First-principles data

PBEsol run on Mg2Cd3S4Se (space group Imm2), +1.5% biaxial strain in the (001) plane (remark: without LO-TO splitting) finished: highest optical phonon frequency at Γ = 353 cm^-1
rVV10 run on AlGaS2 (space group Cm) finished: wavenumber of the lowest-lying optical phonon at the Brillouin zone centre (negative if imaginary) = 68.10 cm^-1